amorphous Si3N4, Ce on Si's site, mean over sites by HSE06 (remark: this method missed its lab check in oxides; a learned potential made the glass) → vertical charge transition level above the VBM, charge 0 to -1 2.97 eV, vertical defect level below E_c, charge state 0 to -1 1.24 eV, vertical charge transition level above the VBM, charge -1 to 0 1.19 eV, vertical defect level below E_c, charge state -1 to 0 3.02 eV
non-crystalline Zr0.3333O0.6667, substitutional Ca on the Zr site (Ca_{Zr}), mean over sites by HSE06 (remark: this method missed its lab check; a learned potential made the glass; only 1 of 6 sites gave a value) → vertical charge transition level above the VBM, charge -2 to -1 0.11 eV, vertical defect level below E_c, charge state -2 to -1 5.12 eV